DFT results

We ran rev-vdW-DF2//r²SCAN+rVV10 on the reaction O-H* + HfCpCl3 → O-Hf(C5H5)Cl2* + HCl (HfCpCl3 = trichloro(cyclopentadienyl)hafnium) at a full inhibitor layer of acetic acid (bound by AcOH + OH* → C2H3O2* + H2O; 3.4 per nm²), less one molecule per cell, on amorphous SiO$_{2}$ film surface with an areal OH density of 4.1/nm² (in-plane cell area 1.45 nm²) (remark: not checked against measurements; one patch of a glass that a learned potential made; the slab has a lower form) and found that its transition-state energy relative to the separated reactants is -0.11 eV, its transition-state energy relative to the adsorbed state is 0.66 eV, its change in transition-state energy due to the inhibitor (inhibited − uninhibited, most favorable site on each) is 0.21 eV, its ΔE, separated reactants → adsorbed products is -0.38 eV and its overall energy change of reaction from isolated reactants to isolated products is -0.05 eV.